Simulation summary

When V3W13SnAs (space group P4mm) is calculated with r2SCAN meta-GGA, the volume is 16 Å³/atom.

We ran DFT (PBEsol) on Co2CN (space group P-6m2) and found that its volume is 8 Å³/atom.

We ran r2SCAN meta-GGA on Hf9N8Te8 (space group #25) and found that its shear modulus is 35 GPa and its Young's modulus is 82 GPa.

We ran r2SCAN meta-GGA on BaIr2Zn2 (space group #139) and found that its bulk modulus is 104 GPa.